Computed values

[r²SCAN on HSE06 geometries] zinc-blende Si0.5Ge0.5, interstitial copper, an ordered alloy, charge 0, spin 1/2, about Td symmetry, nucleus: Ge with 4 Si at 2.40 Å, 4.81 Å from the atom with the most spin, mean of 4 alike (remark: probably depends on the cell's size; the isotropic part lacks core polarization): isotropic component of the germanium-73 hyperfine tensor = -7.25 MHz, ⁷³Ge anisotropic hf coupling A_aniso (A∥ = A_iso + 2A_aniso) = -0.12 MHz